| compound | symmetry | method | Y$_{2}$Hf$_{2}$O$_{7}$–Y$_{2}$Zr$_{2}$O$_{7}$ mixing energy (Fd$\bar{3}$m endmembers as reference) [meV atom⁻¹] |
|---|---|---|---|
| Y2HfZrO7 | Imma | GGA-PBE | 0.263 |